ScAl3N4 [Cm], Mg substituting for Sc (site 2 of 2), 1 in 4
functional: PBE
total magnetic moment per cell: 0.998 μB
maximum local spin moment: 0.172 μB

Ge2PBr, Te substituting for Br in a sheet, 1 in 8
functional: PBE
remark: doubtful: the moment doesn't fit the electron count, so bands are partly filled on this k-mesh
total magnetic moment per cell: 0.768 μB
maximum local spin moment: 0.085 μB

α-quartz germanium(IV) oxide, neutral germanium vacancy defect, 27-atom cell
functional: PBE
total magnetic moment per cell: 4 μB

Mg2GeSiO6 [R3], neutral germanium vacancy defect, 40-atom cell
functional: PBEsol
total magnetic moment per cell: 4 μB
maximum local spin moment: 0.448 μB

Ge2Si [P3m1], neutral Si vacancy (site 2 of 2), 24-atom cell
functional: r2SCAN
remark: doubtful
total magnetic moment per cell: 0.110 μB
maximum local spin moment: 0.019 μB

InGaSe2 [P63mc], bromine-on-selenium substitution (next to 3 Ga), under -1.5% of biaxial strain in the (0001) plane, 6.25% Br
functional: revPBE+D3(BJ)
remark: doubtful
total magnetic moment per cell: 0.381 μB
maximum local spin moment: 0.028 μB

nickel thiogallate, neutral nickel vacancy defect in a sheet, 28-atom cell
functional: PBE
total magnetic moment per cell: 4 μB
maximum local spin moment: 0.885 μB

CdI2-type MgBr2 [P-3m1], Se substituting for Br, under -0.5% of biaxial strain in the (0001) plane, 1 in 18
functional: vdW-DF-cx
total magnetic moment per cell: 1 μB
maximum local spin moment: 0.714 μB

orthorhombic calcium dichloride [Pnnm], sulfur-on-chlorine substitution, 6.25% S
functional: PBE
total magnetic moment per cell: 1 μB
maximum local spin moment: 0.900 μB

Al2TeSe, arsenic-on-tellurium substitution in a sheet, 1 in 9
functional: PBE
total magnetic moment per cell: 1 μB
maximum local spin moment: 0.177 μB

GeSi2O6 [C2], indium-on-germanium substitution, 1 in 4
functional: PBE
total magnetic moment per cell: 1 μB
maximum local spin moment: 0.125 μB

LiScS2 [R-3m], phosphorus-on-sulfur substitution, 1 in 26
functional: B3LYP
remark: doubtful
total magnetic moment per cell: 1 μB
maximum local spin moment: 0.222 μB